First-principles data

Re adatom on Au(111)
functional: transition-state theory on PBEsol with r2SCAN+rVV10's prefactor
remark: the same calculation in r2SCAN+rVV10 missed its lab check on barriers; only a scale, as the barrier is under 3 kT
rate per path of hopping in the easiest direction (250 °C): 1.8e+11 s⁻¹
rate per path of hopping in the easiest direction (400 °C): 3e+11 s⁻¹

Ti adatom on monolayer WSe<sub>2</sub>, biaxial tensile strain ε = 3%, single-adatom limit
functional: transition-state theory on rev-vdW-DF2 with r2SCAN+rVV10's prefactor
remark: the same calculation in r2SCAN+rVV10 missed its lab check on barriers; a closer site of lower spin may have been missed
rate per path of hopping in the easiest direction (25 °C): 23000 s⁻¹
rate per path of hopping in the easiest direction (100 °C): 1.3e+06 s⁻¹
rate per path of hopping in the easiest direction (250 °C): 1.3e+08 s⁻¹
rate per path of hopping in the easiest direction (400 °C): 1.6e+09 s⁻¹

one Ge adatom on a bare (010)-oriented NiSi surface (Pnma cell with its shortest axis along b)
functional: transition-state theory on rev-vdW-DF2 with r2SCAN+rVV10's prefactor
remark: the same calculation in r2SCAN+rVV10 missed its lab check on barriers; probably depends on the cell's size; the thin slab distorts; the surface is metastable, as it has a lower form
rate per path of hopping in the easiest direction (25 °C): 3.2 s⁻¹
rate per path of hopping in the easiest direction (100 °C): 840 s⁻¹
rate per path of hopping in the easiest direction (250 °C): 470000 s⁻¹
rate per path of hopping in the easiest direction (400 °C): 1.6e+07 s⁻¹

single adatom of Co on Al(111) with one quarter of its top-layer sites taken by Ag
functional: transition-state theory on RPBE with r2SCAN+rVV10's prefactor
remark: not checked against measurements; the adatom is metastable, as it's lower once it enters or rearranges the surface; functionals disagree on its spin; the added element's arrangement is assumed
rate per path of hopping in the easiest direction (25 °C): 11 s⁻¹
rate per path of hopping in the easiest direction (100 °C): 2300 s⁻¹
rate per path of hopping in the easiest direction (250 °C): 970000 s⁻¹
rate per path of hopping in the easiest direction (400 °C): 2.8e+07 s⁻¹

single Pt adatom on Pt(111) under 1.5% biaxial tensile strain
functional: transition-state theory on RPBE with PBEsol's prefactor
remark: not checked against measurements
rate per path of hopping in the easiest direction (25 °C): 2.7e+06 s⁻¹
rate per path of hopping in the easiest direction (100 °C): 4.2e+07 s⁻¹
rate per path of hopping in the easiest direction (250 °C): 9.6e+08 s⁻¹
rate per path of hopping in the easiest direction (400 °C): 5.4e+09 s⁻¹

a single Ir adatom on monolayer h-BN under 1.5% of biaxial tension
functional: transition-state theory on rev-vdW-DF2
remark: the same calculation in r2SCAN+rVV10 missed its lab check on barriers; functionals disagree on its spin; the prefactor is assumed, and may be tenfold off
rate per path of hopping in the easiest direction (25 °C): 600000 s⁻¹
rate per path of hopping in the easiest direction (100 °C): 1.9e+07 s⁻¹
rate per path of hopping in the easiest direction (250 °C): 1.1e+09 s⁻¹
rate per path of hopping in the easiest direction (400 °C): 1.1e+10 s⁻¹

Ge adatom on Mg(0001)
functional: transition-state theory on PBEsol with r2SCAN+rVV10's prefactor
remark: the same calculation in r2SCAN+rVV10 missed its lab check on barriers
rate per path of hopping in the easiest direction (25 °C): 3.8e+10 s⁻¹
rate per path of hopping in the easiest direction (100 °C): 8.9e+10 s⁻¹

a single Sb adatom on bare CoSi2(111), ending in a Si-Co-Si trilayer
functional: transition-state theory on RPBE with r2SCAN+rVV10's prefactor
remark: the same calculation in r2SCAN+rVV10 missed its lab check on barriers
rate per path of hopping in the easiest direction (25 °C): 34 s⁻¹
rate per path of hopping in the easiest direction (100 °C): 5000 s⁻¹
rate per path of hopping in the easiest direction (250 °C): 1.5e+06 s⁻¹
rate per path of hopping in the easiest direction (400 °C): 3.4e+07 s⁻¹

Pd adatom on Ta(100)
functional: transition-state theory on RPBE with r2SCAN+rVV10's prefactor
remark: the same calculation in r2SCAN+rVV10 missed its lab check on barriers
rate per path of hopping in the easiest direction (25 °C): 3.7e-05 s⁻¹
rate per path of hopping in the easiest direction (100 °C): 0.089 s⁻¹
rate per path of hopping in the easiest direction (250 °C): 640 s⁻¹
rate per path of hopping in the easiest direction (400 °C): 87000 s⁻¹

a single Co adatom on Cu(111) with Ti in a quarter of its top layer
functional: transition-state theory on r2SCAN+rVV10
remark: not checked against measurements; the adatom is metastable, as it's lower once it enters or rearranges the surface; functionals disagree on its spin; the added element's arrangement is assumed
rate per path of hopping in the easiest direction (25 °C): 1.5e+09 s⁻¹
rate per path of hopping in the easiest direction (100 °C): 6.5e+09 s⁻¹
rate per path of hopping in the easiest direction (250 °C): 3.4e+10 s⁻¹
rate per path of hopping in the easiest direction (400 °C): 8.7e+10 s⁻¹

single adatom of Cu on W(110) with one quarter of its top-layer sites taken by Zn
functional: transition-state theory on RPBE
remark: not checked against measurements; the added element's arrangement is assumed; the prefactor is assumed, and may be tenfold off
rate per path of hopping in the easiest direction (25 °C): 48000 s⁻¹
rate per path of hopping in the easiest direction (100 °C): 2.6e+06 s⁻¹
rate per path of hopping in the easiest direction (250 °C): 2.6e+08 s⁻¹
rate per path of hopping in the easiest direction (400 °C): 3.6e+09 s⁻¹

N_1 on clean NiAl(110)
functional: transition-state theory on rev-vdW-DF2 with r2SCAN+rVV10's prefactor
remark: the same calculation in r2SCAN+rVV10 missed its lab check on barriers
rate per path of hopping in the easiest direction (25 °C): 1.2e-10 s⁻¹
rate per path of hopping in the easiest direction (100 °C): 4.6e-06 s⁻¹
rate per path of hopping in the easiest direction (250 °C): 0.79 s⁻¹
rate per path of hopping in the easiest direction (400 °C): 630 s⁻¹

lone H adatom on an octahedrally coordinated (1T) PtS<sub>2</sub> monolayer
functional: transition-state theory on rev-vdW-DF2
remark: the same calculation in r2SCAN+rVV10 missed its lab check on barriers; the prefactor is assumed, and may be tenfold off
rate per path of hopping in the easiest direction (25 °C): 590 s⁻¹
rate per path of hopping in the easiest direction (100 °C): 76000 s⁻¹
rate per path of hopping in the easiest direction (250 °C): 2.1e+07 s⁻¹
rate per path of hopping in the easiest direction (400 °C): 5.1e+08 s⁻¹

Hf adatom on Pd(111)
functional: transition-state theory on RPBE with PBEsol's prefactor
remark: the same calculation in r2SCAN+rVV10 missed its lab check on barriers; the slab's magnetism may be an artefact; only a scale, as the barrier is under 3 kT
rate per path of hopping in the easiest direction (100 °C): 1.6e+11 s⁻¹
rate per path of hopping in the easiest direction (250 °C): 3.3e+11 s⁻¹
rate per path of hopping in the easiest direction (400 °C): 5e+11 s⁻¹

a single Zn adatom on Si(111), with one Cl on each top Si atom
functional: transition-state theory on r2SCAN+rVV10
remark: this method missed its lab check on barriers; a barrier under about 0.01 eV isn't resolved; the prefactor is assumed, and may be tenfold off; only a scale, as the barrier is under 3 kT
rate per path of hopping in the easiest direction (25 °C): 4.4e+12 s⁻¹
rate per path of hopping in the easiest direction (100 °C): 5.9e+12 s⁻¹
rate per path of hopping in the easiest direction (250 °C): 8.9e+12 s⁻¹
rate per path of hopping in the easiest direction (400 °C): 1.2e+13 s⁻¹

C adatom on Os(0001)
functional: transition-state theory on RPBE with r2SCAN+rVV10's prefactor
remark: the same calculation in r2SCAN+rVV10 missed its lab check on barriers
rate per path of hopping in the easiest direction (25 °C): 0.071 s⁻¹
rate per path of hopping in the easiest direction (100 °C): 51 s⁻¹
rate per path of hopping in the easiest direction (250 °C): 92000 s⁻¹
rate per path of hopping in the easiest direction (400 °C): 5.9e+06 s⁻¹

Cl_1 on clean RuAl(110)
functional: transition-state theory on RPBE with rev-vdW-DF2's prefactor
remark: the same calculation in r2SCAN+rVV10 missed its lab check on barriers
rate per path of hopping in the easiest direction (25 °C): 1.2e+09 s⁻¹
rate per path of hopping in the easiest direction (100 °C): 5.6e+09 s⁻¹
rate per path of hopping in the easiest direction (250 °C): 3.3e+10 s⁻¹
rate per path of hopping in the easiest direction (400 °C): 9e+10 s⁻¹

a single Co adatom on one layer of pseudomorphic Rh on Ir(111)
functional: transition-state theory on PBEsol with r2SCAN+rVV10's prefactor
remark: not checked against measurements; the added element's arrangement is assumed
rate per path of hopping in the easiest direction (25 °C): 2.2e+08 s⁻¹
rate per path of hopping in the easiest direction (100 °C): 1.4e+09 s⁻¹
rate per path of hopping in the easiest direction (250 °C): 1.1e+10 s⁻¹
rate per path of hopping in the easiest direction (400 °C): 3.4e+10 s⁻¹

a single Al adatom on bare β-Si3N4(0001)
functional: transition-state theory on PBEsol with r2SCAN+rVV10's prefactor
remark: the same calculation in r2SCAN+rVV10 missed its lab check on barriers; it lies within the top layers, so is no ordinary adatom; the program warned about an electronic state; the surface is metastable, as it has a lower form
rate per path of hopping in the easiest direction (25 °C): 6.4e-14 s⁻¹
rate per path of hopping in the easiest direction (100 °C): 1.2e-08 s⁻¹
rate per path of hopping in the easiest direction (250 °C): 0.012 s⁻¹
rate per path of hopping in the easiest direction (400 °C): 26 s⁻¹

individual Na adatom on monolayer graphene
functional: transition-state theory on rev-vdW-DF2 with r2SCAN+rVV10's prefactor
remark: the same calculation in r2SCAN+rVV10 missed its lab check on barriers; only a scale, as the barrier is under 3 kT
rate per path of hopping in the easiest direction (25 °C): 4.2e+11 s⁻¹
rate per path of hopping in the easiest direction (100 °C): 7.5e+11 s⁻¹
rate per path of hopping in the easiest direction (250 °C): 1.5e+12 s⁻¹
rate per path of hopping in the easiest direction (400 °C): 2.1e+12 s⁻¹

H_1 on clean InAs(110)
functional: transition-state theory on r2SCAN+rVV10
remark: this method missed its lab check on barriers; the search for paths was incomplete
rate per path of hopping in the easiest direction (25 °C): 0.017 s⁻¹
rate per path of hopping in the easiest direction (100 °C): 17 s⁻¹
rate per path of hopping in the easiest direction (250 °C): 48000 s⁻¹
rate per path of hopping in the easiest direction (400 °C): 4e+06 s⁻¹

a single Hf adatom on bare β-Mo2N(001)
functional: transition-state theory on r2SCAN+rVV10 with rev-vdW-DF2's prefactor
remark: this method missed its lab check on barriers; the slab's magnetism may be an artefact
rate per path of hopping in the easiest direction (25 °C): 0.00077 s⁻¹
rate per path of hopping in the easiest direction (100 °C): 0.87 s⁻¹
rate per path of hopping in the easiest direction (250 °C): 2600 s⁻¹
rate per path of hopping in the easiest direction (400 °C): 220000 s⁻¹

F_1 on clean MgO(100)
functional: transition-state theory on HSE06//r2SCAN+rVV10 with r2SCAN+rVV10's prefactor
remark: the same calculation in r2SCAN+rVV10 missed its lab check on barriers; only a scale, as the barrier is under 3 kT
rate per path of hopping in the easiest direction (25 °C): 2.6e+12 s⁻¹
rate per path of hopping in the easiest direction (100 °C): 2.8e+12 s⁻¹
rate per path of hopping in the easiest direction (250 °C): 3e+12 s⁻¹
rate per path of hopping in the easiest direction (400 °C): 3.1e+12 s⁻¹

a single Si adatom on Nb(100)
functional: transition-state theory on r2SCAN+rVV10
remark: this method missed its lab check on barriers
rate per path of hopping in the easiest direction (25 °C): 3e-21 s⁻¹
rate per path of hopping in the easiest direction (100 °C): 1.6e-14 s⁻¹
rate per path of hopping in the easiest direction (250 °C): 7.1e-07 s⁻¹
rate per path of hopping in the easiest direction (400 °C): 0.013 s⁻¹